Task: estimate the HSE06 result for Sr3In2O6 (space group I4/mmm) (in the Sr3Ga2O6 lattice).
Answer: calculated smallest direct gap 4.243 eV